{"formula": "rutile-structured TiO2 with 2 gallium substituted for titanium and 1 missing oxygen atom per 8 formula units", "case": "most stable structure found, P1 symmetry, (110) film epitaxially constrained to SnO2, axes referred to ideal rutile with a ≤ b", "xc": "PBEsol on r2SCAN+rVV10 geometries", "remark": "this method missed its lab check; for one orientation of the dopants", "optical permittivity along a": 5.69, "optical permittivity along b": 5.83, "optical permittivity along c": 6.39}
{"formula": "perovskite NaTaO3", "case": "(001) film at +1% biaxial strain, space group P21/m, pseudocubic axes a ≤ b", "xc": "LDA", "remark": "the same calculation in PBEsol on the r2SCAN+rVV10 structure missed its lab check", "optical permittivity along a": 5.33, "optical permittivity along b": 5.32, "optical permittivity along c": 5.28}
{"formula": "anatase TiO2 supercell of 8 formula units with 1 Ti replaced by Y and 1 H added interstitially", "case": "most stable arrangement identified, P1 cell fully relaxed at 0 GPa, ideal anatase axis convention with a ≤ b", "xc": "PBEsol", "remark": "the same calculation in PBEsol on the r2SCAN+rVV10 structure missed its lab check", "optical permittivity along a": 5.91, "optical permittivity along b": 6.22, "optical permittivity along c": 5.63}
{"formula": "perovskite cell of 8 SrTiO3 units with co-substitution of 1 Sr by La and 1 Ti by Al", "case": "P1, one SQS, σ_ij = 0, pseudocubic frame with a ≤ b ≤ c", "xc": "PBEsol on r2SCAN+rVV10 geometries", "remark": "this method missed its lab check", "optical permittivity along a": 5.95, "optical permittivity along b": 6.00, "optical permittivity along c": 6.01}
{"formula": "anatase-type TiO2", "case": "(101) epilayer, biaxial strain +0.5%, SG C2/m, parent anatase axes", "xc": "PBEsol", "remark": "the same calculation in PBEsol on the r2SCAN+rVV10 structure missed its lab check", "optical permittivity along a": 6.91, "optical permittivity along b": 6.81, "optical permittivity along c": 6.29}
{"formula": "rutile-structured TiO2 with 2 aluminum substituted for titanium and 1 missing oxygen atom per 8 formula units", "case": "lowest arrangement found, (110) film strained 50% of the way to the lattice of SnO2, space group P1, the ideal rutile cell's axes a ≤ b", "xc": "PBEsol on r2SCAN+rVV10 geometries", "remark": "this method missed its lab check", "optical permittivity along a": 5.69, "optical permittivity along b": 5.73, "optical permittivity along c": 6.18}
{"formula": "perovskite polymorph of SrZrO3", "case": "(001) film, biaxial ε_∥ = +1%, SG Pnma, pc axes a ≤ b", "xc": "PBEsol on r2SCAN+rVV10 geometries", "remark": "this method missed its lab check", "optical permittivity along a": 4.68, "optical permittivity along b": 4.68, "optical permittivity along c": 4.64}
{"formula": "Ca-alloyed SrZrO3 perovskite with 4 Ca on the Sr sublattice per 8 formula units", "case": "one quasi-random atomic arrangement, vanishing stress tensor, symmetry Pm, pseudo-cubic axes a, b, c from shortest to longest", "xc": "LDA", "remark": "the same calculation in PBEsol on the r2SCAN+rVV10 structure missed its lab check", "optical permittivity along a": 4.64, "optical permittivity along b": 4.68, "optical permittivity along c": 4.72}
{"formula": "rock-salt MgO with 2 Be for Mg in 16 formula units", "case": "one quasi-random cell, (111) film clamped to the lattice of TiN, space group P1, pseudocubic axes a ≤ b ≤ c", "xc": "LDA", "remark": "the same calculation in PBEsol on the r2SCAN+rVV10 structure missed its lab check", "optical permittivity along a": 3.15, "optical permittivity along b": 3.15, "optical permittivity along c": 3.17}
{"formula": "perovskite SrTiO3 with 1 Al and 1 Ta both substituting for Ti per 8 formula units", "case": "lowest-energy configuration found, zero stress, space group Pm, pseudocubic axes with a ≤ b ≤ c", "xc": "PBEsol on r2SCAN+rVV10 geometries", "remark": "this method missed its lab check", "optical permittivity along a": 5.71, "optical permittivity along b": 5.71, "optical permittivity along c": 5.86}
{"formula": "perovskite BaTiO3 with 6 Sn for Ti in 8 formula units", "case": "one quasi-random cell, stress-free, space group P4mm, pseudocubic axes a ≤ b ≤ c", "xc": "LDA", "remark": "the same calculation in PBEsol on the r2SCAN+rVV10 structure missed its lab check", "optical permittivity along a": 4.95, "optical permittivity along b": 4.95, "optical permittivity along c": 4.84}
{"formula": "Ba-alloyed SrTiO3 perovskite with 1 Ba on the Sr sublattice per 4 formula units", "case": "(111) film at -2% biaxial strain, space group Pm, pseudocubic axes a ≤ b ≤ c", "xc": "LDA", "remark": "the same calculation in PBEsol on the r2SCAN+rVV10 structure missed its lab check; for one orientation of the dopants", "optical permittivity along a": 6.38, "optical permittivity along b": 6.42, "optical permittivity along c": 6.42}